DFT results

At the LDA level, TiNbRu2 (P4/mmm) shows a DOS near EF (about ±0.2 eV) of 0.809 states/eV per atom and a mean Fermi speed of 3.360 10⁵ m/s.
At the PBE level, TaWCSi (C2/m) (+2.4% biaxial strain in the (001) plane, other dimensions held) shows a DOS near EF (about ±0.2 eV) of 0.418 states/eV per atom.
According to r2SCAN, FeCo2Pd (C2/m) has a DOS near EF (about ±0.2 eV) of 0.685 states/eV per atom, a mean Fermi speed of 4.143 10⁵ m/s, a spin polarization near EF of -61.65 % and a largest local spin magnetic moment μ_spin of 3.103 μB.
According to PBEsol, C15 ZrZn2 (Fd-3m) has a DOS near EF (about ±0.2 eV) of 1.229 states/eV per atom.
At the PBE level, RuNiCu (I4mm) (on the lattice of CoNiCu) shows a DOS near EF (about ±0.2 eV) of 1.064 states/eV per atom and a mean Fermi speed of 3.261 10⁵ m/s.
At the PBE level, LuAuGe (P6_3mc) (remark: doubtful) shows a DOS near EF (about ±0.2 eV) of 0.146 states/eV per atom.
At the r²SCAN+rVV10 level, GeGa2Te4 (R-3m) (on the lattice of GeSb2Te4) shows a DOS near EF (about ±0.2 eV) of 0.317 states/eV per atom.
According to r²SCAN+rVV10, GePb4C5 (R3m) has a DOS near EF (about ±0.2 eV) of 0.421 states/eV per atom.
According to r²SCAN+SOC, LaRu3Si2 (P6/mmm) (+3% uniaxial strain along [0001]) (remark: doubtful: it relaxed to a cell whose proportions differ from the given one's by over 8%) has a DOS near EF (about ±0.2 eV) of 0.530 states/eV per atom, a strain energy of 8.378 meV/atom and a stress along the uniaxial loading direction (positive for tension) of 3.307 GPa.
At the PBE level, tantalum digermanide (P6_222) (+1% uniaxial strain along [0001]) shows a DOS near EF (about ±0.2 eV) of 0.376 states/eV per atom, a strain energy of 1.901 meV/atom and a stress along the uniaxial loading direction (positive for tension) of 3.517 GPa.
At the PBEsol level, NiAg3 (P4/mmm) (-1% uniaxial strain along [110]) (remark: doubtful) shows a DOS near EF (about ±0.2 eV) of 0.560 states/eV per atom.
According to r2SCAN, B1-molybdenum mononitride has a DOS near EF (about ±0.2 eV) of 0.843 states/eV per atom and a mean Fermi speed of 6.057 10⁵ m/s.
According to PBEsol, TiNiSi4 (F222) (at 20 GPa) has a DOS near EF (about ±0.2 eV) of 0.537 states/eV per atom.
According to r²SCAN+rVV10, AgCuSn (P3m1) has a DOS near EF (about ±0.2 eV) of 0.311 states/eV per atom.
At the RPBE level, SrGeCO (P3m1) shows a DOS near EF (about ±0.2 eV) of 0.966 states/eV per atom and a mean Fermi speed of 1.958 10⁵ m/s.
According to PBE, ordered Nb0.5Ta0.5 (P4/mmm) has a DOS near EF (about ±0.2 eV) of 1.233 states/eV per atom.
At the PBE level, ordered Ta0.75Nb0.25C (Cmmm) (-1.5% uniaxial strain along [001]) shows a DOS near EF (about ±0.2 eV) of 0.327 states/eV per atom and a stress along the uniaxial loading direction (positive for tension) of -7.972 GPa.
According to LDA, ZnCuS2 (P4/nmm) (at 2 GPa) has a DOS near EF (about ±0.2 eV) of 0.388 states/eV per atom.
According to PBEsol, FeCoPdNi (Pmmm) has a DOS near EF (about ±0.2 eV) of 0.755 states/eV per atom, a spin polarization near EF of -62.11 % and a largest local spin magnetic moment μ_spin of 2.905 μB.
At the optB88-vdW level, La2Pd2GaAs (Imm2) shows a DOS near EF (about ±0.2 eV) of 0.471 states/eV per atom.
According to PBEsol, MoPt2-type VPt2 (Immm) has a DOS near EF (about ±0.2 eV) of 0.678 states/eV per atom, a mean Fermi speed of 4.690 10⁵ m/s, an orientationally averaged unscreened plasma frequency of 5.722 eV and an orientation-averaged ρλ product of 8.329 10⁻¹⁶ Ω m².
At the optB88-vdW level, HfNiSi2 (Pmma) shows a DOS near EF (about ±0.2 eV) of 0.429 states/eV per atom.
At the r2SCAN level, TiTaNb3Ru5 (Pm) shows a DOS near EF (about ±0.2 eV) of 0.360 states/eV per atom.
At the r2SCAN level, diamond cubic elemental tin shows a DOS near EF (about ±0.2 eV) of 0.032 states/eV per atom.